First-principles data

LDA run on S2 Se2 V1 Zr1 (space group P6̄m2), with the lattice vectors of MoVS₂Se₂ finished: density of states N(E) averaged over approximately EF ± 0.2 eV = 0.807 states/eV per atom, spin polarisation in the vicinity of the Fermi level = -12.05 %, max. atomic spin moment ms = 0.400 μ_B
GGA-PBEsol run on fcc gold, under biaxial strain of +1.5% in the (111) plane, other dimensions fixed finished: density of states N(E) averaged over approximately EF ± 0.2 eV = 0.291 states/eV per atom, average vF = 13.26 10⁵ m/s, mean in-plane stress σ∥ (positive = tensile) = 4.763 GPa
SCAN+rVV10 run on Nb5Mo (space group P4/mmm) finished: density of states N(E) averaged over approximately EF ± 0.2 eV = 1.124 states/eV per atom
HSE run on MoWIr4Ga2 (space group P4/mmm) finished: density of states N(E) averaged over approximately EF ± 0.2 eV = 0.215 states/eV per atom
vdW-DF3-opt2 run on ScAl2Ga6 (space group P6/mmm) finished: density of states N(E) averaged over approximately EF ± 0.2 eV = 0.467 states/eV per atom
HSE run on cubic perovskite BaFeO₃, +2.4% [001] uniaxial strain, lateral dimensions fixed finished: density of states N(E) averaged over approximately EF ± 0.2 eV = 0.077 states/eV per atom, spin polarisation in the vicinity of the Fermi level = 99.91 %, max. atomic spin moment ms = 3.778 μ_B
MS-B86bl run on Cr3 Ge2 Nb3 (space group R32) finished: density of states N(E) averaged over approximately EF ± 0.2 eV = 0.506 states/eV per atom
BLYP+SOC run on UPtPb (space group P-62m) finished: density of states N(E) averaged over approximately EF ± 0.2 eV = 1.776 states/eV per atom, max. atomic spin moment ms = 2.095 μ_B, magnitude of the largest atomic orbital magnetic moment = 2.608 μ_B
OFR2 run on Ag1 Cu4 Dy1 (space group F4̄3m) finished: density of states N(E) averaged over approximately EF ± 0.2 eV = 1.395 states/eV per atom, spin polarisation in the vicinity of the Fermi level = -57.18 %, max. atomic spin moment ms = 4.560 μ_B
r²SCAN run on C1 Si1 Ti1 W1 (space group R3m) finished: density of states N(E) averaged over approximately EF ± 0.2 eV = 0.702 states/eV per atom, average vF = 3.900 10⁵ m/s
r²SCAN run on ordered In₀.₂₅Ga₀.₂₅Al₀.₅Sb (space group P222) finished: density of states N(E) averaged over approximately EF ± 0.2 eV = 0.344 states/eV per atom
GW (G0W0 from PBEsol) run on Fe1 Mo1 (space group Pm3̄m) finished: density of states N(E) averaged over approximately EF ± 0.2 eV = 1.097 states/eV per atom, spin polarisation in the vicinity of the Fermi level = 40.17 %
rMS-RPBEl run on Sn1 Ti2 (space group P6₃/mmc), -1.5% uniaxial strain parallel to [112̄0] finished: density of states N(E) averaged over approximately EF ± 0.2 eV = 0.534 states/eV per atom
r²SCAN run on Gd1 Pd2 Si2 (space group I4/mmm), -4.5% [001] uniaxial strain, lateral dimensions fixed finished: density of states N(E) averaged over approximately EF ± 0.2 eV = 0.408 states/eV per atom, spin polarisation in the vicinity of the Fermi level = -8.47 %, max. atomic spin moment ms = 6.817 μ_B, energy relative to the unstrained structure = 26.80 meV/atom, longitudinal stress in uniaxial tension (+) or compression (−) = -11.49 GPa
BEEF-vdW run on In3 Se4 (space group R3̄m), at p = 3 GPa finished: density of states N(E) averaged over approximately EF ± 0.2 eV = 0.176 states/eV per atom
OFR2 run on In1 Pd4 Sn1 (space group Cmmm) finished: density of states N(E) averaged over approximately EF ± 0.2 eV = 0.393 states/eV per atom